Computed values

HCO adsorbed on the Mo(110) surface precovered with 4.5 × 10^14 N(CH3)2/cm², surface cell area 1.12 nm² by rev-vdW-DF2 -> shortest bond from adsorbate C to surface Mo 2.12 Å, shortest bond from adsorbate O to surface Mo 2.13 Å, C-H bond length within the adsorbate 1.11 Å, C-O bond length within the adsorbate 1.39 Å